Simulation summary

We ran r2SCAN on Y2Ir5AlB2 in P4/mbm and found that its colour CIELAB (L*) is 76, its colour CIELAB (a*) is -1, its colour CIELAB (b*) is 1 and its colour CIELAB (C*) is 1. We ran r2SCAN on NdMg in Pm-3m and found that its colour CIELAB (L*) is 82, its colour CIELAB (a*) is 0.00, its colour CIELAB (b*) is 4 and its colour CIELAB (C*) is 4. We ran r2SCAN on Mg2Pt9Ti in P4/mmm, no. 123 and found that its colour CIELAB (L*) is 86, its colour CIELAB (a*) is -1, its colour CIELAB (b*) is 3 and its colour CIELAB (C*) is 3. When Zr5PdZn4 in P4/mmm is calculated with r2SCAN, the colour CIELAB (L*) is 80, the colour CIELAB (a*) is -3, the colour CIELAB (b*) is 5 and the colour CIELAB (C*) is 5. We ran r2SCAN on CaLa2Pd2 in P4/mbm, no. 127 and found that its colour CIELAB (L*) is 77, its colour CIELAB (a*) is -2, its colour CIELAB (b*) is 7 and its colour CIELAB (C*) is 7. We ran r2SCAN on TbRu4P12 in Im-3 and found that its colour CIELAB (L*) is 72, its colour CIELAB (a*) is 1, its colour CIELAB (b*) is 1 and its colour CIELAB (C*) is 1. We ran r2SCAN on YRh2Ge in P63/mmc and found that its colour CIELAB (L*) is 82, its colour CIELAB (a*) is -1, its colour CIELAB (b*) is 7 and its colour CIELAB (C*) is 7. We ran r2SCAN on Au4GeP10 in R3m and found that its colour CIELAB (L*) is 71, its colour CIELAB (a*) is 0.00, its colour CIELAB (b*) is 1 and its colour CIELAB (C*) is 1. We ran r2SCAN+rVV10 on InSn2Bi in R3m and found that its colour CIELAB (L*) is 90, its colour CIELAB (a*) is 1, its colour CIELAB (b*) is 1 and its colour CIELAB (C*) is 2. When Ru5CuAl6 in Immm is calculated with r2SCAN, the colour CIELAB (L*) is 72, the colour CIELAB (a*) is 0.00, the colour CIELAB (b*) is 1 and the colour CIELAB (C*) is 1. We ran r2SCAN on Au3Zn2Ga2 in C2/m and found that its colour CIELAB (L*) is 87, its colour CIELAB (a*) is 1, its colour CIELAB (b*) is 2 and its colour CIELAB (C*) is 2. When Rh5WZn4 in P4/mmm, no. 123 is calculated with r2SCAN, the colour CIELAB (L*) is 79, the colour CIELAB (a*) is 2, the colour CIELAB (b*) is 2 and the colour CIELAB (C*) is 3. We ran r2SCAN on PdPtZn in Cm, no. 8 and found that its colour CIELAB (L*) is 82, its colour CIELAB (a*) is 1, its colour CIELAB (b*) is 5 and its colour CIELAB (C*) is 5. When AsMg2Pd9 in P4/mmm, no. 123 is calculated with r2SCAN, the colour CIELAB (L*) is 83, the colour CIELAB (a*) is 0.00, the colour CIELAB (b*) is 0.00 and the colour CIELAB (C*) is 0.00. When Ag2Al5Zn4 in Pbam, no. 55 is calculated with r2SCAN, the colour CIELAB (L*) is 93, the colour CIELAB (a*) is 2, the colour CIELAB (b*) is 0.00 and the colour CIELAB (C*) is 2. When MgPdRuSc in P4mm, no. 99 is calculated with r2SCAN, the colour CIELAB (L*) is 78, the colour CIELAB (a*) is 5, the colour CIELAB (b*) is 9 and the colour CIELAB (C*) is 11.